DFT (PBEsol) predicts that In2Al5AsSb4P2 (Cm) has a mean atomic volume of 26.7 A^3/atom. PET-OMAD-S (machine-learned potential) gives TaSiC2 (P63mc) a mean atomic volume of 12.2 A^3/atom. DFT (PBEsol) gives YGa2AlN4 (Pm) ((001)-plane biaxial strain: +0.8%) a mean atomic volume of 12.7 A^3/atom. DFT (PBEsol) gives Ta5Mo3 (R32) a mean atomic volume of 17.1 A^3/atom.